We ran PBEsol on WSiC₂(11-20) surface (P3m1) (4.6 Å thick) and found that its density of states within about 0.2 eV of the Fermi level is 0.427 states/eV per atom.
We ran PBEsol on InSn(010) surface (Cmme) (9.3 Å thick) and found that its density of states within about 0.2 eV of the Fermi level is 0.505 states/eV per atom.
Measurements on Ni3Fe (Pm-3m) find an ordered moment of 2.97 μB (Cu3Au type (L1_2), for Fe, 298 K, neutron diffraction and magnetization). When L12 Ni₃Fe is calculated with PBE, the density of states within about 0.2 eV of the Fermi level is 0.772 states/eV per atom, the spin polarisation near the Fermi level is -60.17 % and the largest spin moment on one atom is 2.895 μB.
When PdAg₃(100) surface (I4/mmm) (10.3 Å thick) is calculated with PBEsol, the density of states within about 0.2 eV of the Fermi level is 0.293 states/eV per atom.
When the (110) surface of TaC (F-43m) (5.0 Å film) is calculated with LDA (remark: doubtful), the density of states within about 0.2 eV of the Fermi level is 0.279 states/eV per atom.
When WReS4 (Cm) is calculated with PBE+D3(BJ), the density of states within about 0.2 eV of the Fermi level is 0.426 states/eV per atom.
When Zr₂TiC₃(001) surface (Immm) (19.5 Å thick) is calculated with PBE, the density of states within about 0.2 eV of the Fermi level is 0.258 states/eV per atom.
We ran WC on MnZn(110) surface (Pm-3m) (4.2 Å thick) and found that its density of states within about 0.2 eV of the Fermi level is 1.420 states/eV per atom, its spin polarisation near the Fermi level is -68.49 % and its largest spin moment on one atom is 3.134 μB.
When BeTiB (P-6m2) is calculated with LDA, the density of states within about 0.2 eV of the Fermi level is 0.405 states/eV per atom and the mean Fermi velocity is 4.748 10⁵ m/s.
We ran PBE on a (001) thin film of AuCuFe₂Bi₂ (~8 Å thick, outermost Bi replaced by P) and found that its density of states within about 0.2 eV of the Fermi level is 1.143 states/eV per atom, its spin polarisation near the Fermi level is -76.91 % and its largest spin moment on one atom is 3.102 μB.
When α-Ta₂C(10-10) surface (8.0 Å thick) is calculated with PBEsol, the density of states within about 0.2 eV of the Fermi level is 0.824 states/eV per atom.
We ran PBEsol on HfTiN₂(11-20) surface (P-6m2) (9.1 Å thick) and found that its density of states within about 0.2 eV of the Fermi level is 0.587 states/eV per atom.
When the (010) surface of InGaSb2 (Cm) (5.7 Å film) is calculated with PBEsol, the density of states within about 0.2 eV of the Fermi level is 0.367 states/eV per atom.
When HfSeTe (P3m1) is calculated with vdW-DF-C09, the density of states within about 0.2 eV of the Fermi level is 0.205 states/eV per atom and the mean Fermi velocity is 4.145 10⁵ m/s.
We ran PBE on TaGeSi (P3₂12) and found that its density of states within about 0.2 eV of the Fermi level is 0.351 states/eV per atom.
When Ir₂NiSi₆ (I4/mmm) is calculated with PBEsol, the density of states within about 0.2 eV of the Fermi level is 0.267 states/eV per atom.